{"formula": "orthorhombic RhRu3", "sg": "Pmm2, #25", "xc": "r2SCAN", "average Bader volume of Ru [Å^3]": 13.5, "average Bader volume of Rh [Å^3]": 13.7}
{"formula": "Gd2Mo4O15", "sg": "P-1", "xc": "r2SCAN", "average Bader volume of Gd [Å^3]": 14.3, "average Bader volume of Mo [Å^3]": 10.5, "average Bader volume of O [Å^3]": 16.1}
{"formula": "Ni5Ge2", "sg": "P63cm", "xc": "r2SCAN", "average Bader volume of Ni [Å^3]": 10.9, "average Bader volume of Ge [Å^3]": 12.8}
{"formula": "tetragonal C2Y", "xc": "r2SCAN", "average Bader volume of Y [Å^3]": 13.7, "average Bader volume of C [Å^3]": 14.1}
{"formula": "Mg2AgAu2", "sg": "P4/mbm", "xc": "r2SCAN", "average Bader volume of Mg [Å^3]": 5.9, "average Bader volume of Ag [Å^3]": 22.6, "average Bader volume of Au [Å^3]": 28.8}
{"formula": "monoclinic Pt3SiSr", "sg": "C2/m, #12", "xc": "r2SCAN", "average Bader volume of Sr [Å^3]": 16.8, "average Bader volume of Pt [Å^3]": 22.0, "average Bader volume of Si [Å^3]": 9.2}
{"formula": "monoclinic CrS6V2", "sg": "P2/c, #13", "xc": "r2SCAN+rVV10", "average Bader volume of Cr [Å^3]": 9.0, "average Bader volume of V [Å^3]": 8.6, "average Bader volume of S [Å^3]": 23.0}
{"formula": "Ag3MgCl8", "sg": "C2/m", "xc": "r2SCAN+rVV10", "average Bader volume of Ag [Å^3]": 16.9, "average Bader volume of Mg [Å^3]": 5.5, "average Bader volume of Cl [Å^3]": 27.9}
{"formula": "triclinic C14H14IN3", "sg": "P-1, #2", "xc": "r2SCAN+rVV10", "average Bader volume of C [Å^3]": 9.9, "average Bader volume of H [Å^3]": 6.1, "average Bader volume of N [Å^3]": 12.7, "average Bader volume of I [Å^3]": 55.6}
{"formula": "rhombohedral O6RuY3", "sg": "R-3, #148", "xc": "r2SCAN", "average Bader volume of Y [Å^3]": 12.3, "average Bader volume of Ru [Å^3]": 12.7, "average Bader volume of O [Å^3]": 13.4}
{"formula": "rhombohedral In2Se5Zn2", "sg": "R3m, #160", "xc": "r2SCAN+rVV10", "average Bader volume of Zn [Å^3]": 14.8, "average Bader volume of In [Å^3]": 18.8, "average Bader volume of Se [Å^3]": 31.7}
{"formula": "rhombohedral CaMg2O6W", "sg": "R3, #146", "xc": "r2SCAN", "average Bader volume of Ca [Å^3]": 11.5, "average Bader volume of Mg [Å^3]": 4.8, "average Bader volume of W [Å^3]": 8.7, "average Bader volume of O [Å^3]": 14.2}